| Formula | Symmetry | System | Functional | Remark | Magnetic moment [μB/atom] |
|---|---|---|---|---|---|
| gallium iron oxide GaFe3O6 | R3 | - | PBEsol | - | 0.5 |
| VMoN2 | P4/mmm | at 9 GPa | LDA | doubtful | 0.0 |